TPSS run on Ti2SSe3 (space group P3m1, #156) finished: density of states N(E) averaged over approximately E_F ± 0.2 eV = 0.278 states/eV per atom
r2SCAN run on CoNi (space group P6_3/mmc, #194), on the lattice of CoCu finished: density of states N(E) averaged over approximately E_F ± 0.2 eV = 1.047 states/eV per atom, mean carrier speed at the Fermi energy = 3.388 10⁵ m/s, spin polarisation in the vicinity of the Fermi level = -73.75 %, largest atomic spin magnetic moment = 1.934 Bohr magnetons [measured: unstrained CoNi (Fm-3m): ordered moment 1.8 μB (for Co, neutron diffraction)]
r2SCAN run on Ti4WC2N3 (space group R3m) finished: density of states N(E) averaged over approximately E_F ± 0.2 eV = 0.404 states/eV per atom
PBEsol run on Hf4CN3 (space group Cmmm, #65), +2% biaxial strain in the (100) plane finished: density of states N(E) averaged over approximately E_F ± 0.2 eV = 0.258 states/eV per atom, strain energy = 15.82 meV per atom, ⟨σ_∥⟩ (tension positive) = 10.67 GPa
r2SCAN run on CuZr (space group Cm) finished: density of states N(E) averaged over approximately E_F ± 0.2 eV = 0.884 states/eV per atom
LDA run on Li2CaSnO4 (space group P-3m1, #164) (remark: doubtful) finished: density of states N(E) averaged over approximately E_F ± 0.2 eV = 0.158 states/eV per atom
PBE run on Fe3Co2 (space group C2/m, #12) finished: density of states N(E) averaged over approximately E_F ± 0.2 eV = 0.645 states/eV per atom, spin polarisation in the vicinity of the Fermi level = -54.94 %, largest atomic spin magnetic moment = 2.612 Bohr magnetons
r2SCAN run on PtSe, sheet finished: density of states N(E) averaged over approximately E_F ± 0.2 eV = 0.572 states/eV per atom
r2SCAN run on cesium-I finished: density of states N(E) averaged over approximately E_F ± 0.2 eV = 1.180 states/eV per atom, mean carrier speed at the Fermi energy = 6.162 10⁵ m/s
PBE+D3(BJ) run on copper aluminum oxide (space group I-42d, #122) (remark: doubtful) finished: density of states N(E) averaged over approximately E_F ± 0.2 eV = 0.096 states/eV per atom
PBE run on InBi (space group P63/mmc) (remark: doubtful) finished: density of states N(E) averaged over approximately E_F ± 0.2 eV = 0.610 states/eV per atom
r2SCAN run on platinum ditelluride (space group P-3m1, #164) finished: density of states N(E) averaged over approximately E_F ± 0.2 eV = 0.361 states/eV per atom, mean carrier speed at the Fermi energy = 5.055 10⁵ m/s
PBEsol run on GdPd3 (space group Pm-3m, #221), -0.8% biaxial strain in the (110) plane (remark: doubtful) finished: density of states N(E) averaged over approximately E_F ± 0.2 eV = 0.444 states/eV per atom, spin polarisation in the vicinity of the Fermi level = -2.67 %
r2SCAN run on LiCa2Tl (space group Fm-3m, #225) finished: density of states N(E) averaged over approximately E_F ± 0.2 eV = 0.432 states/eV per atom, mean carrier speed at the Fermi energy = 3.725 10⁵ m/s, VRH shear modulus G = 22.27 GPa, E_Hill = 53.27 GPa, second-order elastic constant C11 = 47.16 GPa, second-order elastic constant C12 = 20.21 GPa
PBE run on α-Zr (space group P63/mmc) finished: density of states N(E) averaged over approximately E_F ± 0.2 eV = 1.012 states/eV per atom
r2SCAN+rVV10 run on Ni2AlAs (space group Pmc2_1, #26), +3% biaxial strain in the (100) plane, other dimensions held finished: density of states N(E) averaged over approximately E_F ± 0.2 eV = 0.365 states/eV per atom